Computed values

Formula	Space group	Case	Functional	Remark	Result
Zr<sub>2</sub>PdSi<sub>2</sub> (100) surface	No. 71	5.7 Å slab	DFT (LDA)	doubtful: it includes the strain energy of another functional's geometry	specific surface energy 2.46 J/m2
Ca2MgTl4Al2	C2/m	-	r²SCAN+rVV10	-	mean atomic volume 25.0 Å³ per atom
AgBr<sub>3</sub> (11-20) surface	No. 166	12.5 Å slab	DFT-r2SCAN	-	mean nearest-neighbour (NN) spacing 2.622 Å; film thickness (nucleus to nucleus) 10.81 Å; shortest interatomic contact 2.556 Å
Cu<sub>2</sub>HgI<sub>4</sub> (copper mercury iodide)	No. 111	neutral vacant I site, 28-atom cell, μ<sub>i</sub> = μ<sub>i</sub>(pure element)	DFT-PBEsol	-	defect formation energy 1.74 eV
Hf<sub>6</sub>ZrTi<sub>2</sub>	No. 191	-	DFT-PBEsol	-	formation energy from the elements 0.05 eV/atom
Ta<sub>2</sub>MoAlN<sub>2</sub>	No. 129	neutral vacant Ta site (site 1 of 2), 48-site supercell	DFT-r2SCAN	-	mean outward relaxation of the nearest neighbours around the defect 0.076 Å; greatest distance moved by any host atom 0.189 Å
Ta<sub>3</sub>W<sub>3</sub>C<sub>2</sub>N<sub>4</sub>	No. 156	-	PET-OMAD-S (machine-learned potential)	-	Voigt–Reuss–Hill shear modulus 208.8 GPa; isotropic Young's modulus in the Voigt–Reuss–Hill (VRH) scheme 521.7 GPa; C11 593.6 GPa; C12 201.4 GPa; C13 199.1 GPa; C33 746.0 GPa
Ba<sub>6</sub>Au<sub>3</sub>SbAs<sub>2</sub>	No. 71	-	DFT-PBEsol	-	calculated electronic band gap 0.45 eV
TaIrCo	No. 194	-	MACE-MPA-0 (machine-learned potential)	-	Voigt–Reuss–Hill shear modulus 133.1 GPa; isotropic Young's modulus in the Voigt–Reuss–Hill (VRH) scheme 350.6 GPa; C11 508.1 GPa; C12 254.7 GPa; C13 188.0 GPa; C33 598.9 GPa
Ca<sub>2</sub>Rh (111) surface	No. 225	3.9 Å slab	DFT-HSE06	-	WF 2.71 eV
CoNi7	Fm-3m	-	GAM	-	density of states N(E) averaged over approximately E<sub>F</sub> ± 0.4 eV 1.419 states/eV per atom; spin polarization around the Fermi energy -79.41 %; max. atomic spin moment m<sub>s</sub> 1.911 μ_B
CoPt3	Pm-3m	Zn substituting for Co, 1 in 8	r²SCAN+rVV10	doubtful	net spin magnetic moment per cell 19.67 μ_B
delta-tungsten mononitride	-	La dopant on a W site, site fraction 1/18	DFT-r2SCAN	-	cell length a 2.891 Å; c-axis length 3.041 Å; mean dopant–neighbour distance over the 6 closest atoms 2.469 Å; per-atom volume change ΔV/V<sub>0</sub> 8.025 %
InAl<sub>3</sub>N<sub>2</sub>P<sub>2</sub> (11-20) surface	No. 156	8.8 Å slab	DFT-HSE06	-	ionization energy 5.04 eV
Be<sub>4</sub>CdTe<sub>5</sub>	No. 119	-	DFT-PBEsol	-	electron band mass 0.37 m0
Zr<sub>3</sub>Ru<sub>2</sub>Si<sub>4</sub> (010) surface	No. 12	4.0 Å slab	DFT-r2SCAN	-	density of states N(E) averaged over approximately E<sub>F</sub> ± 0.2 eV 0.775 states/eV per atom
HfTiZn2	P4/mmm	W substituting for Ti, 1 in 8	DFT-HSE06	doubtful: it includes the strain energy of another functional's geometry	energy of substitution 2.00 eV
Mg<sub>14</sub>ZnGa	No. 187	neutral H interstitial, 48-site supercell	DFT-HSE06	-	density of states N(E) averaged over approximately E<sub>F</sub> ± 0.4 eV 0.315 states/eV per atom
Co<sub>4</sub>ZnGa<sub>3</sub> (11-20) surface	No. 166	10.0 Å slab	DFT-HSE06	doubtful: the cells may be in different spin or electronic states, so their differences needn't come from the stated change	density of states N(E) averaged over approximately E<sub>F</sub> ± 0.2 eV 0.304 states/eV per atom
LiHAlPO5	P-1	Si substituting for Al (site 1 of 2), 1 in 4	DFT-r2SCAN	-	calculated largest spacing between adjacent energy levels near the Fermi level 4.832 eV; calculated E<sub>gap</sub> (HOMO-LUMO) 0.477 eV
Fr<sub>2</sub>ZnSe<sub>2</sub>	No. 72	neutral Fr self-interstitial, 30-site supercell	DFT-r2SCAN	-	calculated largest spacing between adjacent energy levels near the Fermi level 2.101 eV; calculated E<sub>gap</sub> (HOMO-LUMO) 0.000 eV
Ta<sub>2</sub>W<sub>4</sub>Mo (010) surface	No. 8	11.2 Å slab	DFT-r2SCAN	-	specific surface energy 3.28 J/m2
Ti<sub>2</sub>Cr (101) surface	No. 139	8.7 Å slab	DFT-PBEsol	-	specific surface energy 2.55 J/m2
Sc<sub>4</sub>O<sub>5</sub>	No. 87	-	DFT-r2SCAN	-	density of states N(E) averaged over approximately E<sub>F</sub> ± 0.4 eV 0.306 states/eV per atom